We ran PBEsol on an orthorhombic Ga$_{3}$AsSb$_{2}$(110) slab in Cmc2$_{1}$ (8.3 Å thick layer) and found that its E$_{vac}$ − E$_{CBM}$ is 3.81 eV.
When the (010) surface of AlBN2 in Cm (5.3 Å film) is calculated with HSE06@PBE, the E$_{vac}$ − E$_{CBM}$ is 2.69 eV.